## tetragonal CoNiSi$_4$ (P4/mmm), Ru replacing Co, substitution level 1/4
AM05 results
D(E) averaged from about 0.4 eV below to about 0.4 eV above E$_F$: 0.236 states/eV per atom

## CuAl2-type Zr$_2$Ni, Au replacing Ni, substitution level 1/8
r2SCAN+rVV10 results
D(E) averaged from about 0.4 eV below to about 0.4 eV above E$_F$: 1.092 states/eV per atom

## tetragonal HfZr$_2$N$_3$ (I4/mmm), P replacing N (next to 1 Hf and 5 Zr), substitution level 1/15
revTPSS results
D(E) averaged from about 0.4 eV below to about 0.4 eV above E$_F$: 0.316 states/eV per atom

## trigonal Ge$_5$Si$_2$C (P3m1), neutral C antisite on the Si site (site 1 of 2), 32-atom host supercell
DFT (PBEsol) results
D(E) averaged from about 0.4 eV below to about 0.4 eV above E$_F$: 0.132 states/eV per atom